DFT results

r2SCAN meta-GGA gives Zr4NiPt (I422) a calculated band gap of 0.00 eV.